Simulation summary

Q: What does r2SCAN molecular dynamics give for the recoil ejection of ZnF from the surface of reconstructed OH-terminated amorphous InGaZnO4 after addition of HF at 5.2 per nm² (10.98 eV recoil along the outward surface normal applied to ZnF as a unit, bridging ligands included, 3 Zn-O, 1 Zn-F and 1 F-Zn surface bonds, Zn 3.80 Å beneath the topmost atom, 1.16 nm² supercell, T = 0 K, single MD trajectory, fragment taken as the kicked atoms with any ligands carried along, less any that detached) (remark: may be off, as the trajectory didn't conserve energy well; a learned potential made the glass)?
A: The force pulling the departing fragment back at t = 101.79 fs is 1.23 eV/Å, the force pulling the departing fragment back at t = 124.11 fs is -0.27 eV/Å, the force pulling the departing fragment back at t = 148.11 fs is 1.99 eV/Å, the force pulling the departing fragment back at t = 179.61 fs is -0.80 eV/Å, the force pulling the departing fragment back at t = 212.39 fs is 1.59 eV/Å and the force pulling the departing fragment back at t = 263.39 fs is 0.65 eV/Å.

Task: estimate the r2SCAN molecular dynamics result for the recoil ejection of Cl from the surface of HCl-modified H:Si(100)-(2×1) (5.1 added HCl/nm², originally one H per dimer atom) (kick along the outward normal to the Cl atom, which has 1 Cl-Si bond to the surface and is outermost, 1.18 nm² cell at 0 K, one trajectory after a recoil of 4.585 eV, the departing fragment being the kicked atoms with any ligands that hung on them, less any that have broken away).
Answer: force pulling the departing fragment back at t = 297.62 fs 1.56 eV/Å and force pulling the departing fragment back at t = 471.42 fs -0.19 eV/Å

Q: What does r2SCAN molecular dynamics give for the recoil ejection of HfBr from the surface of amorphous HfO2 with 6.7 OH per nm², then modified (OH replaced by Br: 1.7 per nm²) (kick along the outward normal to the group HfBr as a whole, which has 5 Hf-O bonds to the surface and whose Hf lies 2.58 Å below the highest atom, 1.19 nm² cell at 0 K, one trajectory after a recoil of 16.45 eV, the departing fragment being the kicked atoms with any ligands that hung on them, less any that have broken away) (remark: may be off, as the trajectory didn't conserve energy well; a learned potential made the glass)?
A: The force pulling the departing fragment back at t = 172.28 fs is 2.38 eV/Å, the force pulling the departing fragment back at t = 223.28 fs is -1.01 eV/Å, the force pulling the departing fragment back at t = 271.28 fs is 0.66 eV/Å and the force pulling the departing fragment back at t = 323.1 fs is 1.94 eV/Å.